Computed values

MACE-MPA-0 (machine-learned potential) run on Ti2PbO2 in I4/mmm finished: highest zone-center phonon frequency of the computed cell = 485.5 cm-1
LDA run on HgZnSn2Bi4 in I-4 finished: lowest zone-centre optic mode frequency (negative when imaginary) = 16.37 cm-1
HLE16 run on Na3HF2 in Immm finished: average high-frequency dielectric constant = 1.832, long-wavelength refractive index n_∞ averaged over polarisation directions = 1.354
r²SCAN+D3(BJ)+SOC run on Mg7Sn in Fm-3m finished: formation energy = -0.04 eV/atom
LDA run on AgIn2SnBi in P3m1 finished: density of electronic states g(E) within roughly 0.2 eV on either side of the Fermi level = 0.488 states/eV per atom
LDA (VWN) run on BaCa3Al8 in P3m1 finished: density of electronic states g(E) within roughly 0.4 eV on either side of the Fermi level = 0.493 states/eV per atom
PET-OMat-S (machine-learned potential) run on SiGe in Pmna finished: volume per atom = 22.0 Å³/atom
r2SCAN run on SrCuCl4 in I4/mcm (remark: not the ground state) finished: volume per atom = 25.0 Å³/atom
r2SCAN run on CaMgAu2Al in F222 finished: density of electronic states g(E) within roughly 0.4 eV on either side of the Fermi level = 0.448 states/eV per atom
PBEsol run on Sc2Cd in Cmcm, on the lattice of Sc2Zn finished: density of electronic states g(E) within roughly 0.2 eV on either side of the Fermi level = 1.108 states/eV per atom
HSE06 run on La3Y3Hg3Mg2Al in Imm2 finished: density of electronic states g(E) within roughly 0.4 eV on either side of the Fermi level = 0.691 states/eV per atom
PBEsol run on CoCu2 in P-62m finished: lowest zone-centre optic mode frequency (negative when imaginary) = -46.45 cm-1
MACE-MPA-0 (machine-learned potential) run on SrYZn2Si2 in P-3m1 finished: lowest zone-centre optic mode frequency (negative when imaginary) = 97.55 cm-1
AM05 run on MnGa in P213 finished: computed energy gap = 0.00 eV
PBEsol run on CsRb2WO3F3 in R3 finished: formation energy = -2.57 eV/atom
PBEsol run on FrCsBr2Cl2 in P-1 finished: formation energy = -1.45 eV/atom
r2SCAN run on GaAlN2 in I-42d, (001)-plane biaxial strain: -2.25% (remark: without LO-TO splitting) finished: highest Γ-point phonon frequency = 753 cm-1
HSE06 run on Ti3Ru4Cu in R-3m finished: computed energy gap = 0.00 eV
rMGGAC run on Ge5C in P3m1 finished: computed energy gap = 0.00 eV
r2SCAN run on SrAg2GeS4 in I222 finished: formation energy = -0.91 eV/atom
PBEsol run on SrZrAg2 in P4/mmm (remark: without LO-TO splitting) finished: highest Γ-point phonon frequency = 143 cm-1
mBEEF run on PbHg2Zn2Se5 in I-4m2 finished: formation energy = -0.41 eV/atom
HSE06 run on TaNbPt in Fmmm, cell parameters taken from TaNbCo finished: density of electronic states g(E) within roughly 0.2 eV on either side of the Fermi level = 0.626 states/eV per atom
PBEsol run on BaSr4N2Se2 in C2/m (remark: doubtful) finished: average high-frequency dielectric constant = 6.543, long-wavelength refractive index n_∞ averaged over polarisation directions = 2.558
HSE06 run on In2GaAsSb2 in P3m1, +1.5% equibiaxial strain in (0001), other strain components zero finished: computed energy gap = 0.00 eV
optB88-vdW run on Co2PtNiAlSi in I2_12_12_1, -1.5% equibiaxial strain in (100), other strain components zero finished: computed energy gap = 0.00 eV
PBEsol run on TaNbTiSi6 in P2 finished: Debye temperature from elastic constants = 644.6 K
r²SCAN+D3(BJ)-ATM run on Zn2HfSnO6 in R3 (remark: doubtful) finished: orientationally averaged effective hole mass (harmonic average) = 2.165 m_0
rVV10 run on Ga2Se2Te in R-3m, (0001)-plane biaxial strain: +0.5% (remark: without LO-TO splitting) finished: highest Γ-point phonon frequency = 211 cm-1
PBEsol run on Hf2Cu2Si2AsP in P4mm (remark: without LO-TO splitting) finished: highest Γ-point phonon frequency = 329 cm-1
LDA run on Sc3GaN4 in Pmmm finished: volume per atom = 10.5 Å³/atom
TASK run on CaCo2O6 in P-31m, cell parameters taken from CaIr2O6 finished: density of electronic states g(E) within roughly 0.2 eV on either side of the Fermi level = 0.542 states/eV per atom, spin polarization near E_F = -99.64 %, maximum local spin moment = 1.542 μ_B